{"compound": "BiSb5Te9", "space_group": "P3m1", "method": "r²SCAN+D3(BJ)", "bulk modulus K [GPa]": 31}